Simulation summary

orthorhombic (Pca2_1) ZrO2(001) ferroelectric capacitor with Zr-terminated ZrB2(0001) electrodes at zero bias, 8 cation monolayers, single-domain state, abrupt contacts to AlB2-type ZrB2 strained onto the film, P defined relative to centrosymmetric cubic fluorite by LDA on r2SCAN+rVV10 geometries (remark: the same calculation in HSE06 missed its lab check; the film became distorted at an interface) => electron barrier (interface that the polarization points away from) 0.72 eV, electron barrier (interface that the polarization points toward) 0.30 eV, hole barrier (interface that the polarization points away from) 3.06 eV, hole barrier (interface that the polarization points toward) 3.47 eV
shorted Ni(001)/t-ZrO2(100) (P42/nmc)/Ni(001) capacitor, single-domain abrupt model, 8 cation planes, clamped to the polar phase's lattice, pseudocubic indices, fourfold axis in-plane along the polar phase's long axis, fcc Ni strained to the film by PBEsol with a finer k-mesh on r2SCAN+rVV10 geometries (remark: the same calculation in HSE06 missed its lab check) => electron barrier (mean of both interfaces) 0.88 eV, hole barrier (mean of both interfaces) 3.17 eV
short-circuited Pt(111)/Hf0.5Zr0.5O2(111)/Pt(111) capacitor with the film in the ferroelectric Pca2_1 phase, 6 cation planes thick, ordered alloy, fcc Pt strained to fit the film, abrupt single-domain model, polarization counted from cubic fluorite, with 1 O removed for each outermost cation at its top interface, polarized away from the top interface by TASK on r2SCAN+rVV10 geometries (remark: the same calculation in HSE06 missed its lab check) => electron barrier (interface that the polarization points away from) 1.91 eV, electron barrier (interface that the polarization points toward) 2.82 eV, hole barrier (interface that the polarization points away from) 3.45 eV, hole barrier (interface that the polarization points toward) 2.54 eV
a shorted capacitor of polar (Pca21) HfO2 (111) between Ru(0001) electrodes, 6 cation planes thick, hcp Ru strained to fit the film, abrupt single-domain model, polarization counted from cubic fluorite, with 1/2 O added and 1/2 H added for each outermost cation at its top interface, polarized away from the top interface by TASK on r2SCAN+rVV10 geometries (remark: the same calculation in HSE06 missed its lab check) => electron barrier (interface that the polarization points away from) 3.13 eV, electron barrier (interface that the polarization points toward) 2.87 eV, hole barrier (interface that the polarization points away from) 2.67 eV, hole barrier (interface that the polarization points toward) 2.93 eV
a shorted capacitor of polar (Pca21) Hf0.5Zr0.5O2 (001) between Ti-ended TiN(111) electrodes, 8 cation planes thick, ordered alloy, rock-salt TiN strained to fit the film, abrupt single-domain model, polarization counted from cubic fluorite, with Sc in place of all the outermost cations and 1/2 O removed for each outermost cation at its top interface, polarized toward the top interface by RPBE on r2SCAN+rVV10 geometries (remark: the same calculation in HSE06 missed its lab check; electrons in the film probably pin an interface's barrier; the film became distorted at an interface) => electron barrier (interface that the polarization points away from) 0.73 eV, electron barrier (interface that the polarization points toward) 0.33 eV, hole barrier (interface that the polarization points away from) 3.41 eV, hole barrier (interface that the polarization points toward) 3.81 eV
short-circuited NiAl/PbTiO3/NiAl (001) heterostructure with Ni-terminated NiAl and with PbTiO3 in the tetragonal P4mm phase, thickness 16 cation planes, TiO2 at the lower interface and PbO at the upper, CsCl-type NiAl electrodes at the film's in-plane lattice constant, abrupt interfaces, one domain, P↑ pointing at the top interface by PBEsol with a finer k-mesh on r2SCAN+rVV10 geometries (remark: the same calculation in HSE06 missed its lab check) => electron barrier (interface that the polarization points away from) 0.87 eV, electron barrier (interface that the polarization points toward) 0.33 eV, hole barrier (interface that the polarization points away from) 0.80 eV, hole barrier (interface that the polarization points toward) 1.35 eV
(001)-oriented polar orthorhombic Hf0.5Zr0.5O2 (space group Pca2_1) between short-circuited (110)-oriented molybdenum electrodes, 8 cation planes thick, ordered alloy, bcc Mo strained to fit the film, abrupt single-domain model, polarization counted from cubic fluorite, with Mg in place of all the outermost cations and 1 O removed for each outermost cation at its top interface, polarized away from the top interface by PBEsol on r2SCAN+rVV10 geometries (remark: the same calculation in HSE06 missed its lab check; the film became distorted at an interface) => electron barrier (interface that the polarization points away from) 2.24 eV, electron barrier (interface that the polarization points toward) 1.15 eV, hole barrier (interface that the polarization points away from) 1.81 eV, hole barrier (interface that the polarization points toward) 2.90 eV
a shorted capacitor of polar (Pca21) HfO2 (111) between Cr(111) electrodes, 6 cation planes thick, bcc Cr strained to fit the film, abrupt single-domain model, polarization counted from cubic fluorite by HSE06 band edges on the r2SCAN+rVV10 line-up (remark: this method missed its lab check; the electrode is strained by up to 5.6%; sensitive to spin) => electron barrier (interface that the polarization points away from) 1.80 eV, electron barrier (interface that the polarization points toward) 2.26 eV, hole barrier (interface that the polarization points away from) 4.37 eV, hole barrier (interface that the polarization points toward) 3.90 eV
(001)-oriented polar orthorhombic Hf0.5Zr0.5O2 film (space group Pca2_1) between two short-circuited CoSi2(110) electrodes, 8-cation-layer single-domain film, chemically ordered alloy, fluorite-type CoSi2 electrodes strained to match it, atomically abrupt interfaces, cubic fluorite as the polarization reference by RPBE on r2SCAN+rVV10 geometries (remark: the same calculation in HSE06 missed its lab check) => electron barrier (interface that the polarization points toward) 1.80 eV
a shorted capacitor of polar (Pca21) Hf0.5Zr0.5O2 (001) between O-ended IrO2(100) electrodes, 8 cation planes thick, ordered alloy, rutile IrO2 strained to fit the film, abrupt single-domain model, polarization counted from cubic fluorite, with 1/2 O removed and 1/2 F added for each outermost cation at its top interface, polarized away from the top interface by PBEsol with a finer k-mesh on r2SCAN+rVV10 geometries (remark: the same calculation in HSE06 missed its lab check) => electron barrier (interface that the polarization points away from) 2.35 eV, electron barrier (interface that the polarization points toward) 1.23 eV, hole barrier (interface that the polarization points away from) 1.67 eV, hole barrier (interface that the polarization points toward) 2.78 eV
a shorted capacitor of polar (Pca21) ZrO2 (001) between Mo-ended MoN(0001) electrodes, 8 cation planes thick, NiAs-type MoN strained to fit the film, abrupt single-domain model, polarization counted from cubic fluorite by HSE06 band edges on the r2SCAN+rVV10 line-up (remark: this method missed its lab check; the electrode is strained by up to 7.6%) => electron barrier (interface that the polarization points away from) 1.53 eV, electron barrier (interface that the polarization points toward) 2.45 eV, hole barrier (interface that the polarization points away from) 4.02 eV, hole barrier (interface that the polarization points toward) 3.10 eV
tetragonal (P4mm) PbTiO3(001) sandwiched between short-circuited Ag(001) electrodes, abrupt interfaces, fcc Ag strained to match a single-domain film of 16 cation planes, TiO2-terminated below and PbO-terminated above, P_up state formed spontaneously from P_down by PBEsol with a finer k-mesh on r2SCAN+rVV10 geometries (remark: the same calculation in HSE06 missed its lab check; the electrode is strained by up to 5.0%; sensitive to the k-mesh; a band edge is near the Fermi level in r2SCAN+rVV10, so carriers may spill into the film) => electron barrier (interface that the polarization points away from) 1.04 eV, electron barrier (interface that the polarization points toward) 0.14 eV, hole barrier (interface that the polarization points away from) 0.61 eV, hole barrier (interface that the polarization points toward) 1.51 eV